DFT results

ordered Sc0.5Al0.5N (space group No. 166)
functional: GGA-PBE
ΔEf: -1.5 eV per atom

RuVCN (space group P3m1)
functional: r²SCAN
DOS within ~0.2 eV of EF: 0.494 states/eV per atom

ordered Cd0.5Zn0.5HF (space group No. 65)
functional: PBE+D3(BJ)
electron band mass: 0.34 m0

ordered BaZr0.5Ti0.5O3 (space group No. 123), +2.4% biaxial strain in the (001) plane
functional: WC
remark: doubtful: it includes the strain energy of another functional's geometry
strain energy per atom: 20.17 meV/atom